Calculated properties

Crystal  Symmetry  System  Method  Remark  Formation energy E_f [eV]
Cs2RbK2CuSb2  R-3m  neutral Rb vacancy, 32-atom cell, from the pure elements  PBEsol  -  0.8
ZnTi3N  Pm-3m  neutral B_i, 35-atom supercell, referenced to the pure elements  r²SCAN  -  0.3
Ca2AuAg  Fm-3m  neutral Au vacancy, 32-atom cell, from the pure elements  PBEsol  -  1.7
NiIrCa  C2/m  neutral v_Ni, 36-atom supercell, referenced to the pure elements  HSE06  doubtful: it includes the strain energy of another functional's geometry  1.3
Al3NiCoIrZr3  P3  neutral Ir_Al, 27-atom supercell, referenced to the pure elements  PET-OMAD-S (machine-learned potential)  -  0.3
Ta2Ti8C5  P-1  neutral v_Ti (site 2 of 4), 30-atom supercell, referenced to the pure elements  PBEsol  -  4.8
Sn3In3Au3Pd  P3m1  neutral v_Sn (4-fold site), 30-atom supercell, referenced to the pure elements  PET-OMat-S (machine-learned potential)  -  1.0
Ga2Cu5Au  I4/mmm  neutral Cu_Ga, 32-atom supercell, referenced to the pure elements  r2SCAN+SOC  doubtful: it includes the strain energy of another functional's geometry  0.2